Computed values

As dangling bond with one As, one Ga and one In back-bond near the Al2O3/As-terminated In0.5Ga0.5As(001) interface, 1.4 Å into the In0.5Ga0.5As from interface 2, the lower As-terminated (001) face of In0.5Ga0.5As against Al2O3, total charge 0, reaction: among the atoms of As• + H2S, a step that forms As-S by r²SCAN (remark: one path at one site in one model; the start was held apart, and is no minimum; not checked against measurements) → energy of the initial state with respect to the neutral dangling bond plus free H2S -0.18 eV
C DB with three Si nearest neighbours near the interface of SiO2/4H-SiC, polar faces, 0.8 Å into the 4H-SiC from interface 2, the C face, (000-1), of 4H-SiC against SiO2, total charge 0, reaction: C• + H2S → C-SH + H by HSE (remark: one path at one site in one model; the bonds that change differ from those named; not checked against measurements) → energy of the initial state with respect to the neutral dangling bond plus free H2S 0.56 eV, energy of the transition state with respect to the neutral dangling bond plus free H2S 2.72 eV